DFT results

Compound	Space group	System	Method	Remark	Result
rutile-phase TiO2	-	(101) film strained 50% of the way to the lattice of WO2, space group P1, the ideal rutile cell's axes, single domain at 0 K and fixed strain	r²SCAN+rVV10 with PBEsol's Born charges and ε∞	this method missed its lab check; the field probably drives it into or near another form; its symmetry isn't settled; r2SCAN+rVV10 missed a lab check of how strain shifts anatase's soft mode; undoped rutile TiO2 comes out much too soft	field-induced polarization perpendicular to the film at 1 MV/cm, for the softer field polarity 31.50 μC/cm2; electrostatic energy density stored at 1 MV/cm in the dielectrically softer direction along the film normal 20.06 J/cm³
interstitial N at the Σ11 (113)[1-10] symmetric tilt grain boundary in L12 Al3Sc	-	one solute per 1.11 nm² of boundary area	RPBE	not checked against measurements	Rice-Wang strengthening energy per solute atom (positive = strengthening, negative = embrittling), solute in its most stable site on either fracture surface -0.33 eV
reaction Ti(Cp)* + H* → Ti* + CpH* on N/Ti-terminated TiN(100)	-	-	optB88-vdW//rev-vdW-DF2	this method puts whole depositions too far uphill	ΔEr (each adsorbed species calculated separately) 1.97 eV
a-InGaZnO4	-	Ga atom (neighbours O at 1.80, 1.86 and 1.87 Å; H at 1.60 Å; nearest metal In at 2.95 Å; 1.6 Å from the defect) at interstitial H (charge -1; as H on metal; nearest metals Ga at 1.6 Å, Zn at 1.8 Å, Zn at 2.9 Å, Zn at 3.2 Å and Zn at 3.3 Å)	LAK ΔSCF on r²SCAN geometries	not checked against measurements; a learned potential made the glass; the structure isn't a minimum in HSE06; usually not the lowest form at this charge; without the cell's charged background, about 0.2 eV higher per unit of positive charge	Ga 2p chemical shift in binding energy, referenced to the average of all Ga sites in the defect-free film -0.05 eV
bare Ru(0001) vs. a-Ta2O5 (4.7 OH/nm²)	-	initial uptake of (ethylcyclopentadienyl)(pyrrolyl)ruthenium with no inhibitor, precursor partial pressure 10 Pa	transition-state theory on rev-vdW-DF2//r²SCAN+rVV10 (no better than guessing on published processes)	this method missed its lab check on sticking probabilities; first steps on ideal surfaces, not a film's selectivity; one patch of a glass that a learned potential made; the limits are for a further step that takes 1 s or no time; the slab has a lower form; this approach missed its lab check on selectivity; uptake on Ru(0001) may be too high; uptake on Ta2O5 may be too high	log10 uptake-rate ratio, Ru(0001) over Ta2O5, at 250 °C (lower bound) 0.0; log10 uptake-rate ratio, Ru(0001) over Ta2O5, at 350 °C (lower bound) 0.0; upper estimate of log10 of the uptake rate on Ru(0001) relative to Ta2O5 at 250 °C 2.1; upper estimate of log10 of the uptake rate on Ru(0001) relative to Ta2O5 at 350 °C 2.1
Mo	Im-3m	step edge parallel to [1-10] between (110) terraces, no reconstruction, monolayer-high, from the (9 9 -2) vicinal surface with 14.1 Å wide terraces	LDA on rescaled PBEsol geometries	such dipoles came out smaller than the few measured ones	electric dipole moment of one repeat length of step (positive for work function change ΔΦ < 0) 0.339 D
bare bixbyite In2O3(111)	-	reaction SiMe3(NMe2) → SiMe3* + NMe2* (dissociative adsorption), 1.78 nm² cell	r²SCAN+rVV10	-	Si-O internuclear distance across the new bond in the optimized product structure 1.69 Å; N-In internuclear distance across the new bond in the optimized product structure 2.40 Å
2H-MoS2	P6_3/mmc	C interstitial defect	HSE06	a lower state may be missing; a charge may not be stable; this method missed its lab check	double acceptor level (-2/-1) above Ev 1.16 eV; double acceptor level (-2/-1) below Ec 0.29 eV
aqueous-phase rupture of the Si–O linkage by H2O, facilitated by H3PO4, in aluminum silicate modeled as the cluster Si(OH)3-OAl(OH)2(H2O)	-	3 additional explicit water molecules, 1 M etchant, associative mechanism	LC-ωPBE-D3(BJ)/SMD//B3LYP-D4	this method missed its lab check; includes the metal's uptake of water; the metal may hold too few waters; forms with a further bridge, which can be much lower, were left out	Gibbs free energy change at 25 °C on going from the separated reactants to transition state 4 (breaking of the Si-O bond) 55.6 kJ mol⁻¹; relative Gibbs energy of the post-reaction complex (25 °C, separated reactants as zero) 17.3 kJ mol⁻¹
the reaction NbCp(CO)3* → NbCp(CO)2* + CO* on Si-terminated NbSi2(10-12)	-	-	optB88-vdW//rev-vdW-DF2	the same calculation in rev-vdW-DF2 missed its lab check; the surface itself rearranges; the barrier may be too low, as DFT didn't follow the whole path; the barrier may be far too high, as the path may not begin at the reactant's lowest pose; an earlier saddle may be higher	reaction barrier measured from the adsorbed reactant 0.50 eV
formation of [La(SO4)(H2O)7]⁺ from [La(H2O)9]³⁺ and SO4²⁻ in aqueous solution with release of 2 H2O	-	ligand, in any protonation state: sulfate	PBE0-D3(BJ)/SMD//B3LYP-D4 with 12 explicit outer waters	the same calculation in ωB97M-V/SMD missed its lab check; the method's mean absolute error on like measurements is 2.2 log units	common logarithm of the equilibrium binding constant at 25 °C 5.7
dissociative ionization of gaseous SnH2(CF3) by electron impact to give SnH2 + CF3⁺ + 2 e⁻	-	-	B2GP-PLYP-D3(BJ)//ωB97X-D3(BJ)	not checked against measurements	0 K thermochemical limit for the reaction 10.67 eV
Al0.25Ga0.75N capped with Si3N4 on its polar surfaces	-	model's only N atom bonded to two Si, one Al and one H in the amorphous Si3N4 in a stack	PBEsol on HSE06 geometries	atoms' shifts narrowly missed their lab check; one small model of the interface; includes this model's interface dipole	initial-state N 1s binding-energy shift (relative to the mean line inside the Al0.25Ga0.75N) 0.67 eV
α-cristobalite SiO2(101) with 4.9 × 10^14 cm⁻² single silanols, after adsorbing 4.9 × 10^14 cm⁻² HF	-	reaction HF(g) → HF(surface, split or whole), 1.63 nm^2 surface supercell	RPBE//r²SCAN+rVV10	not checked against measurements	integral reaction energy at this coverage, averaged from zero coverage -0.62 eV; mean ΔE_rxn from 3.7 nm⁻² up to this coverage -0.55 eV
gaseous In(SH)2	-	name: bis(sulfanyl)indium	ωB97M-V without VV10//ωB97X-D3(BJ)	not checked against measurements	isotropic static electronic polarizability 13.7 Å^3
dissociative ionization of gaseous BCl(NH3) into B(NH3) + Cl⁺ + 2 e⁻ by electron impact	-	-	r²SCAN-D4//ωB97X-D3(BJ)	not checked against measurements	0 K thermochemical limit for the reaction 17.89 eV
gaseous HOF⁺	-	doublet, cation of: hypofluorous acid	ωB97X-D3(BJ)	-	harmonic vibrational frequency of mode 1 of 3 (ascending order) 1285 cm⁻¹; harmonic vibrational frequency of mode 2 of 3 (ascending order) 1436 cm⁻¹; harmonic vibrational frequency of mode 3 of 3 (ascending order) 3251 cm⁻¹
palladium ad-atom on a free-standing single sheet of hexagonal BN	-	-	rev-vdW-DF2	the electrons may not be bound; such values missed their lab check	acceptor ionization energy (-1/0) 4.04 eV; ε(0/-1) − E_vac -1.93 eV
interstitial C near the SiO2/4H-SiC interfaces on both polar faces	-	6.1 Å into the 4H-SiC from interface 2, the C face, (000-1), of 4H-SiC against SiO2, bonded to 1 C + 2 Si at charge +2, bonded to 4 Si at charge -2, Fermi level at the VBM of 4H-SiC, against graphite	HSE06	one site in one model; the defect moves or rebonds away from this site; not checked against measurements	E_f (q = -2) 11.69 eV
SiI4 adsorbed on bare anatase TiO2(101)	-	coverage 0.86 per nm², reacted: split into SiI3 (on O and Ti) and I (on Ti), 1 I-Si bond opened	r²SCAN+rVV10	not checked against measurements; other products may be lower	reactive adsorption energy relative to the gas-phase molecule (negative = exothermic) -1.87 eV
a free-standing (10-10) film of 6 cation layers cut from wurtzite (P63mc) GaN	-	2×1 cell, with 1 NH3 taken up on each face per 33 Å² cell	LDA on r²SCAN+rVV10 geometries	not checked against measurements; sensitive to the arrangement of H	absolute vacuum-level difference between the two surfaces 0.00 eV
gaseous TeH(CF3)	-	name: hydrido(trifluoromethyl)tellurium	binary-encounter-Bethe (BEB) theory on Hartree-Fock orbitals with an ωB97M-V threshold	not checked against measurements	electron-impact TICS at 10 eV 0.152 Å²; electron-impact TICS at 12 eV 0.643 Å²; electron-impact TICS at 15 eV 1.53 Å²; electron-impact TICS at 20 eV 2.95 Å²; electron-impact TICS at 30 eV 5.51 Å²; electron-impact TICS at 50 eV 7.91 Å²
wurtzite ZnO containing 50 at.% magnesium relative to total cations	-	(0001) film, εxx = εyy = +3%, single SQS cell (Zn24Mg24O48)	LDA	not checked against measurements	longitudinal acoustic velocity along c (open circuit) 6.12 km s⁻¹
interstitial metal atom, Co, in organosilicate low-k dielectric (SiCOH) with [CH3]/[Si] = 2/3	-	charge state q = +2, electron chemical potential at midgap, average over the cells' most stable sites	r2SCAN	not checked against measurements; the glass is a bond-switching model	E_sol vs. bulk Co 4.50 eV; E_sol vs. isolated Co atom -0.13 eV